Calculated properties

Nb$_{3}$Ta$_{3}$AsP$_{5}$ (space group Cm, No. 8), neutral P on the Ta site (PTa) (site 1 of 3), 36-atom host supercell; mBJ; theoretical E$_{LUMO}$ − E$_{HOMO}$ 0.000 eV
BaAl4S7 (space group Pmn21), P substituting for S (site 3 of 4), 1 in 14; LDA+SOC; theoretical E$_{LUMO}$ − E$_{HOMO}$ 0.309 eV
magnesium selenate (MgSeO$_{4}$) (space group Pnma, No. 62), Br dopant on an O site (BrO) (site 3 of 3), 1 out of 32; rev-vdW-DF2; theoretical E$_{LUMO}$ − E$_{HOMO}$ 0.427 eV
Sc$_{2}$Ba$_{3}$Sb$_{4}$ (space group C2/m, No. 12); DFT-PBEsol; theoretical E$_{LUMO}$ − E$_{HOMO}$ 0.000 eV
ordered Sn$_{0.3125}$Ge$_{0.6875}$ (space group P$\bar{4}$m2, No. 115), neutral Sn monovacancy (VSn) (site 2 of 3), 32-atom host supercell; DFT (r2SCAN); theoretical E$_{LUMO}$ − E$_{HOMO}$ 0.000 eV
IrRb$_{2}$CsO$_{4}$ (space group I$\bar{4}$m2, No. 119), N dopant on an O site (NO), 1 out of 16; DFT-PBEsol; theoretical E$_{LUMO}$ − E$_{HOMO}$ 0.110 eV
SrAl4O7 (space group C2/c), Na substituting for Sr, 1 in 4; DD-RSH-CAM; theoretical E$_{LUMO}$ − E$_{HOMO}$ 5.198 eV; M$_{tot}$ per cell 1 μ_B; maximum site-projected spin moment 0.754 μ_B
Ge$_{5}$Si (space group P31m, No. 157), Al dopant on a Si site (AlSi), 1 out of 6; OFR2; theoretical E$_{LUMO}$ − E$_{HOMO}$ 0.000 eV